Calculated properties

At the PBE0-D3(BJ)/SMD//B3LYP-D4 level, the aqueous Si(OH)3-NHSi(CH3)3 + HF + H3O⁺ reaction (Si–N cleavage, SiCN cluster model) (3 further explicit waters, etchant at 1 mol/L, its parts already together, associative path) (remark: this method missed its lab check) shows a Gibbs free energy of the reactant complex relative to the separated reactants at 25 °C of -12.9 kJ/mol, a G(TS1) − G(separated reactants) for Si–F formation at 25 °C of 11.4 kJ/mol, a Gibbs free energy change for forming the intermediate adduct from the separated reactants at 25 °C of -36.6 kJ/mol, a free energy of the second transition state (Si–N bond breaking) relative to the isolated reactants at 25 °C of -2.9 kJ/mol and a ΔG(separated reactants → product complex) at 25 °C of -91.0 kJ/mol.
At the HSE06 ΔSCF on r²SCAN+rVV10 geometries level, a C atom (bonded to 3 H and O) of intact adsorbed Hf(MeCp)2Me(OMe) on a-Al2O3 (7.2 OH/nm²) (coverage 0.45 per nm²) (remark: not checked against measurements; one small patch, and a learned potential made the glass; the surface is metastable, as it has a lower form; a bond of the surface opens) shows a core-level C 1s binding-energy shift (relative to C bonded to 3 H and O in gaseous Hf(MeCp)2Me(OMe)) of -0.27 eV.
At the HSE06 on r²SCAN geometries level, InAlP2:C (space group P-4m2) with C substituting 3.12% of P, [C_P] = 6.8×10²⁰ cm⁻³ (ordered alloy, periodic array of neutral dopants, at the undoped r2SCAN lattice, no spin-orbit coupling) (remark: this method missed its lab check) shows a hole optical mass from rigid-band filling of the pure host to the same carrier concentration of 0.637 m_0 and a ħω_p (unscreened, undoped host in the RBA, equal hole density) of 1.21 eV.
According to LAK on r²SCAN geometries, an O atom (bonded to 1 In, 1 Ga and 2 Zn at 1.94 to 2.20 Å) in In-Ga-Zn oxide (amorphous, 1:3:6 metal atomic ratio) (defect-free, quenched sample 8) (remark: such values missed their lab check; a learned potential made the glass) has a nuclear quadrupole coupling constant C_Q of ¹⁷O of 1.89 MHz.
According to DFT-HSE06, H interstitial near the Ge(110) interface with GeO2 (0.9 Å into the amorphous GeO2 from interface 2, bonded to 1 O at charge +1, bonded to 1 O at charge -1) (remark: one site in one model; shallow levels aren't counted; includes a wider rearrangement of the stack; the H stays a proton, with its electrons on the stack's own atoms) has a most stable defect charge state with the Fermi energy at the top of the germanium valence band of 1 e and a q at E_F = E_CBM of Ge of -1 e.
According to rev-vdW-DF2//r²SCAN+rVV10, the reaction SiHCl2* → SiCl2* + H* (decomposition of an adsorbed fragment; the group's H moves to a surface Si atom that is three or more bonds from its site, and its Si atom bonds to a surface Si atom that is bonded to its site) at neighbouring atoms of two dimers in one row (Si-SiHCl2 and Si-H) on otherwise bare Si(001)-(2×1) (2.36 nm² cell) (remark: r2SCAN+rVV10 missed its lab check on barriers; a lower path may exist; the reference surface isn't in its lowest form; the reference surface relaxed to a lower form) has an activation energy of 0.89 eV and an activation energy of the reverse reaction of 1.65 eV.
At the PBEsol ΔSCF on r²SCAN geometries level, a defect pair of aluminum-site silicon and lanthanum-site strontium in rhombohedral perovskite lanthanum aluminium oxide (charge 0, atom: Sr with 12 O at 2.58 to 2.86 Å and 2 Al at 3.26 Å, part of the defect) (remark: such values missed their lab check, which had only other elements) shows a Sr 3d BE shift referenced to the strontium-on-lanthanum defect with charge -1 of 0.09 eV.
At the harmonic transition-state theory on r²SCAN+rVV10//rev-vdW-DF2 level, the fragmentation of surface-bound Al(CH3CH(CH2)CH3)Cl into AlCl and CH3CH(CH2)CH3 adsorbates on the aluminum-terminated (10-11) facet of Ni2Al3 (remark: the same calculation in rev-vdW-DF2 missed its lab check on barriers; the barrier may be too low, as DFT didn't follow the whole path) shows a log10(k_f/s⁻¹) at 200 °C of 8.0, a log10(k_f/s⁻¹) at 300 °C of 8.8, a log10(k_f/s⁻¹) at 400 °C of 9.3 and a log10 of the reverse rate constant in s⁻¹ at 300 °C, per site at unit coverages of 5.2.
According to LAK on r²SCAN geometries, a Ga atom (bonded to 5 O at 1.87 to 1.98 Å) in gallium zinc oxide (amorphous, 5 Ga per 1 Zn) (defect-free, quenched sample 7) (remark: such values missed their lab check; a learned potential made the glass) has a ⁷¹Ga quadrupolar coupling constant C_Q of 13.9 MHz.
At the DFT-r2SCAN level, a regular O atom (as a self-trapping site) near the interface of amorphous HfO2 on amorphous InGaZn4O7 (3.6 Å into the amorphous HfO2 from interface 2, at a site bonded to 3 Hf, Fermi level at the VBM of amorphous InGaZn4O7) (remark: one site in one model; not checked against measurements) shows a formation energy from the neutral site as built, charge +1 of -0.18 eV and a formation energy from the neutral site as built, charge 0 of 0.00 eV.
According to HSE06 on r²SCAN geometries, an O atom (bonded to 2 Ga and 1 Zn; 2.82 Å from the defect) at an O vacancy holding one H (charge +1; as H on metal; the missing O was bonded to 3 Ga; nearest metals Ga at 1.6 Å, Ga at 2.7 Å, Ga at 3.2 Å, Ga at 3.4 Å and Zn at 3.4 Å) in gallium zinc oxide (amorphous, 2 Ga per 1 Zn) (remark: such values missed their lab check; a learned potential made the glass) has a nuclear quadrupole coupling constant C_Q of ¹⁷O of 5.11 MHz.
According to r²SCAN+rVV10, one Ar atom in amorphous SnO2 network (at one cell's bottleneck, in a ring of 5 Sn and 5 O atoms, centred 1.46 Å from the nearest atom of the undisturbed glass, closest contact Ar to O 2.46 Å) (remark: not checked against measurements; a learned potential made the glass; bonds of the glass change) has a percolation barrier for permeation through the glass, measured from the free gas of 3.97 eV, a percolation barrier for diffusion through the glass, measured from the deepest site of 2.95 eV and a change in the permeation barrier due to zero-point motion of 0.03 eV.
According to r²SCAN+rVV10, zinc blende GaN with Ca on 16.7% of the cation sites and Sn on 16.7% of the cation sites (stress-free, one quasi-random Ga32Ca8Sn8N48 cell) has an effective coordination number of N of 3.6 and an average first-shell bond length of N of 1.997 Å.
At the DFT-r2SCAN level, Si_Hf near the o-phase Hf0.5Zr0.5O2(100)/amorphous SiO2 heterointerface (6.3 Å into the orthorhombic Hf0.5Zr0.5O2 from interface 1, at a site bonded to 7 O) (remark: one site in one model; involves a charge at which the stack's own anions bond to each other; the same calculation in HSE06 missed its lab check) shows a CTL (+2/0) relative to the o-Hf0.5Zr0.5O2 VBM of 0.32 eV.
According to optB88-vdW//rev-vdW-DF2, MoOCl4* → MoCl4* + O* on Mo(110) precovered with 10.7 CO/nm² (1.12 nm² cell) (remark: the same calculation in rev-vdW-DF2 missed its lab check on clean surfaces' barriers; a pose with a barely broken bond is lower; an adsorbed state may be short-lived; it may split as it lands; the layer rearranges into a higher form than its reference, and a lower one may exist; only an estimate, as no saddle converged) has an energy barrier for the surface reaction from the adsorbed initial state of 0.28 eV.
According to LAK on r²SCAN geometries, a Zn atom (bonded to 4 O at 1.91 to 1.98 Å) in indium zinc oxide (amorphous, 2 In per 1 Zn) (defect-free, quenched sample 6) (remark: such values missed their lab check; a learned potential made the glass) has a C_Q(⁶⁷Zn) of 22.5 MHz.